Simulation summary

We ran HSE06+D3 on a 2D sheet of cadmium iodide (P-3m1) (4L) and found that its ionization potential is 7.00 eV. We ran GGA-PBEsol on the (110) surface of CdSn4Te5 (I4) (13.9 Å film) and found that its ionization potential is 4.19 eV. We ran EV93 on a 2D sheet of ordered Hf$_{0.75}$Ti$_{0.25}$SSe and found that its ionization potential is 5.47 eV. We ran HSE12s on a (001)-oriented Ca$_{2}$RhF$_{8}$ surface (C2/m) (4.2 Å slab) (remark: doubtful: this k-mesh is coarse for a metal) and found that its ionization potential is 10.38 eV.